First-principles data

Task: estimate the DFT (LDA) result for orthorhombic MnOF (Pnma).
Answer: density of states within about 0.4 eV of the Fermi level 0.224 states/eV per atom, spin polarisation near the Fermi level 99.95 % and largest spin moment on one atom 3.942 μB

Q: What does SCAN give for Cd substituting for In (site 2 of 2) in In3AlSb3As (Pmmm) (16.7% Cd)?
A: The density of states within about 0.4 eV of the Fermi level is 0.486 states/eV per atom.

Task: estimate the revTPSS result for tetragonal Ga2CaSi2 (I4/mmm).
Answer: density of states within about 0.4 eV of the Fermi level 0.328 states/eV per atom

Task: estimate the DFT-PBE result for the point defect Mo_Zr in orthorhombic ordered Zr0.25Ti0.75N (Cmmm) (1-in-4 replacement).
Answer: density of states within about 0.4 eV of the Fermi level 0.414 states/eV per atom

Task: estimate the TPSS result for Fe substituting for Ni in L10 CoNi (P4/mmm) (25% Fe).
Answer: density of states within about 0.4 eV of the Fermi level 0.993 states/eV per atom, spin polarisation near the Fermi level -64.15 %, net spin moment of the cell 10.99 μB and largest spin moment on one atom 2.581 μB

Task: estimate the DFT-PBEsol result for the point defect V_Ge (q = 0) in hexagonal Ir3LaGe2 (P6/mmm) (36-atom supercell).
Answer: density of states within about 0.4 eV of the Fermi level 0.418 states/eV per atom

Task: estimate the DFT-PBEsol result for the point defect B_C in rock-salt NbC (1-in-16 replacement).
Answer: density of states within about 0.4 eV of the Fermi level 0.365 states/eV per atom

Q: What does optB88-vdW give for hexagonal Ir6ThLaB4 (P6/mmm)?
A: The density of states within about 0.4 eV of the Fermi level is 0.377 states/eV per atom.